DFT results

DFT-PBEsol gives orthorhombic InGa4P2As3 (Imm2) (-3% uniaxial strain along [010]) a hole effective mass (harmonic mean over directions) of 0.289 m₀, a strain-induced change in total energy of 7.715 meV/atom and a uniaxial tensile stress (negative in compression) of -3.625 GPa.

DFT-HSE06 predicts that orthorhombic tridymite (SiO2) (C222_1) (+3.6% shear strain between [001] and [100]) (remark: doubtful) has a hole effective mass (harmonic mean over directions) of 2.102 m₀.

MVS gives monoclinic HfZrSeO5 (Pm) (remark: doubtful) a hole effective mass (harmonic mean over directions) of 0.695 m₀.

DFT-r2SCAN predicts that triclinic SnHgZn2Te2Se2 (P1) has a hole effective mass (harmonic mean over directions) of 0.582 m₀.

MS-PBEl gives Cs2ScI5 (P4/mmm) (remark: doubtful) a hole effective mass (harmonic mean over directions) of 1.240 m₀.

r²SCAN+SOC gives HgMg2SeTe2 (C222) a hole effective mass (harmonic mean over directions) of 0.456 m₀.

PBEsol+D3(BJ) gives C4Se6 (P21/c) a hole effective mass (harmonic mean over directions) of 1.373 m₀.

DFT-r2SCAN gives monoclinic MgBe3Ge4P8 (C2) (-2.25% biaxial strain in the (001) plane) a hole effective mass (harmonic mean over directions) of 0.318 m₀ and an average in-plane stress (σxx + σyy)/2 (tensile > 0) of -4.472 GPa.

DFT-r2SCAN predicts that trigonal BaMgAg2V2O8 (P-3) (remark: doubtful) has a hole effective mass (harmonic mean over directions) of 2.255 m₀.

DFT-PBEsol predicts that Y4Ta3NbO16 (C2) has a hole effective mass (harmonic mean over directions) of 1.798 m₀.

r²SCAN+rVV10 predicts that monoclinic C5FeO5 (C2/c) (-1% biaxial strain in the (001) plane) (remark: doubtful) has a hole effective mass (harmonic mean over directions) of 5.837 m₀.

TASK predicts that triclinic C18H15IF3NO (P1) (remark: doubtful) has a hole effective mass (harmonic mean over directions) of 3.366 m₀.